rutile GeO2 in P42/mnm, Ru on Ge's site, net spin 2 μB at charge 0 and 1 μB at charge -1; HISS (remark: such values missed their lab check); emission width at 0 K (electron capture at charge 0) 0.61 eV; emission width at 0 K (hole capture at charge -1) 0.61 eV
diamond cubic Si, Tc at a substitutional site (Tc_Si), spin magnetic moments of 1 and 0 μB in charge states 0 and -1, respectively; r²SCAN (remark: such values missed their lab check); emission width at 0 K (electron capture at charge 0) 0.11 eV; emission width at 0 K (hole capture at charge -1) 0.10 eV
4H-SiC in P6_3mc, vanadium at the Si position adjacent to a C monovacancy, C at the h site, Si at the k site, total moment 1 μB for q = +2 and 2 μB for q = +1, metastable geometry for q = +1; r²SCAN (remark: such values missed their lab check); emission width at 0 K (electron capture at charge +2) 0.36 eV
diamond-cubic Ge in Fd-3m, Si at a substitutional site adjacent to a single vacancy (Si_Ge–V_Ge), overall spin moment 0 μB when the defect charge is 0, 1 μB when it is -1, metastable arrangement when it is -1; DD-r2SCAN (remark: the spin is unsure; the pair isn't bound at some charges; depends on the cell's size; such values missed their lab check); emission width at 0 K (hole capture at charge -1) 0.04 eV
zinc-blende Si0.5Ge0.5, interstitial Cu atom (Cu_i), atomically ordered alloy, net magnetization 0 μB/cell (q = +1), 1 μB/cell (q = 0); HSE06 (remark: such values missed their lab check); emission width at 0 K (electron capture at charge +1) 0.05 eV; emission width at 0 K (hole capture at charge 0) 0.05 eV
α-Al2O3, Re at the Al position (Re_Al), spin magnetic moments of 1 and 0 μB in charge states -1 and -2, respectively; DD-r2SCAN (remark: such values missed their lab check); emission width at 0 K (hole capture at charge -2) 0.71 eV
wurtzite AlN, antisite Al on the N sublattice (Al_N), spin magnetic moments of 2 and 3 μB in charge states +2 and +1, respectively; HISS (remark: such values missed their lab check); emission width at 0 K (electron capture at charge +2) 0.50 eV; emission width at 0 K (hole capture at charge +1) 0.42 eV